Simulation summary

Within r2SCAN, Ag_i in alpha-quartz SiO2 [P3_221, #154] (N↑ − N↓ equivalent to 1 μB at q = +2 and 0 μB at q = +1) (remark: one charge would lose its carrier to a band; from an extrapolated curve; such barriers missed their lab check, and real ones can be far lower) is found to have an activation barrier for capture of a hole at charge +1, Marcus model of 0.46 eV.
Ni_i in wurtzite CdS was studied in DD-RSH-CAM (remark: a lower state may be missing; less sure for a partly filled d or f shell; this method missed its lab check), where its charge-state transition level (2+/+) referenced to the VBM equals 2.00 eV and its charge-state transition level (2+/+) under the CBM equals 0.81 eV.